Computed values

Within r²SCAN, MgSc4S5 (I4/m) is found to have a N(EF) of 0.45 per eV per atom.